Crystal  Space group  Case  Functional  E(pair) − E(isolated defects) [eV]
MnCd$_{7}$As$_{16}$  C2, #5  middle dopant pair  PET-OMat-S (machine-learned potential)  -0.075